{"compound": "Cs4La3BiS8", "space_group": "R-3m", "method": "r2SCAN+rVV10", "electron density of states mass [m_e]": 1.0, "effective density of conduction states at 300 K [per cm³]": 2.7e+19, "distance to the next conduction band [eV]": 0.00, "hole mass [m_e]": 1.4, "hole density of states mass [m_e]": 4.8, "effective density of valence states at 300 K [per cm³]": 2.6e+20}
{"compound": "CrFe3As4", "space_group": "Pm", "method": "DFT-r2SCAN", "volume [Å³/atom]": 14.9}
{"compound": "BaEu2(PO4)2", "space_group": "R-3m", "method": "r2SCAN + SOC", "spin magnetisation [T]": 0.94}
{"compound": "Ag2Te3Se4", "space_group": "C2/c", "method": "r2SCAN+rVV10", "formation energy [eV/atom]": 0.03}
{"compound": "K2NaNbO4", "space_group": "I-4", "method": "DFT-r2SCAN", "volume [Å³/atom]": 17.9}
{"compound": "ScAuZn4", "space_group": "P6/mmm", "method": "DFT-r2SCAN", "wavelength (dip in reflectance) [nm]": 520, "reflectance (dip in reflectance) [%]": 51}
{"compound": "SnGeSb2", "space_group": "R-3m", "method": "r2SCAN+rVV10", "interband ε2 (0.5 eV)": 60, "interband ε2 (0.75 eV)": 65, "interband ε2 (1 eV)": 97, "interband ε2 (1.25 eV)": 38, "interband ε2 (1.5 eV)": 33, "interband ε2 (2 eV)": 17}
{"compound": "Au7Al2Sn2", "space_group": "P-1", "method": "DFT-r2SCAN", "states at Fermi level with spin-orbit coupling [per eV per atom]": 0.32}
{"compound": "LaAu4Al8Ge", "space_group": "I4/mmm", "method": "DFT-r2SCAN", "unscreened plasma energy of free electrons [eV]": 4.30, "least unscreened plasma energy over polarisations [eV]": 3.20, "lowest plasmon [eV]": 15.13, "sunlight absorbed by an opaque piece [%]": 42, "daylight through a 10 nm film [%]": 30, "width of hyperbolic range [eV]": 0.00}
{"compound": "perovskite YbCoO3", "method": "r2SCAN+U", "sizes of spin moments (with spin-orbit coupling, Yb) [μB]": 0.87, "net spin moment (with spin-orbit coupling) [μB per formula unit]": 0.92}
{"compound": "Y2Co4GaGe3", "space_group": "P-4m2", "method": "DFT-r2SCAN", "states at the Fermi level [per eV per atom]": 0.71}
{"compound": "NiZn8Ga2", "space_group": "C2/m", "method": "DFT-r2SCAN", "unscreened plasma energy of free electrons [eV]": 5.94, "least unscreened plasma energy over polarisations [eV]": 4.68, "lowest plasmon [eV]": 12.94, "plasmonic quality −ε1/ε2 at 633 nm": 0.45, "sunlight absorbed by an opaque piece [%]": 25, "daylight through a 10 nm film [%]": 11}
{"compound": "CsPb2CrBr8", "space_group": "P-1", "method": "r2SCAN+U+rVV10", "electron density of states mass [m_e]": 8.8, "effective density of conduction states at 300 K [per cm³]": 6.6e+20, "distance to the next conduction band of its spin [eV]": 0.02, "hole mass [m_e]": 2.0, "hole density of states mass [m_e]": 3.7, "effective density of valence states at 300 K [per cm³]": 1.8e+20}
{"compound": "Ni4PtGa3", "space_group": "Pmma", "method": "DFT-r2SCAN", "interband ε2 (0.5 eV)": 89, "interband ε2 (0.75 eV)": 55, "interband ε2 (1 eV)": 39, "interband ε2 (1.25 eV)": 32, "interband ε2 (1.5 eV)": 26, "interband ε2 (2 eV)": 17}
{"compound": "URhSi", "space_group": "Pnma", "method": "DFT-r2SCAN", "resistivity times mean free path along worst axis [×10⁻¹⁶ Ω m²]": 34.9}
{"compound": "Cs2RbSn2F7", "space_group": "C2/m", "method": "DFT-r2SCAN", "nearest neighbours (Sn–F) [Å]": 2.06, "nearest neighbours (Cs–F) [Å]": 2.86, "nearest neighbours (Rb–F) [Å]": 3.09}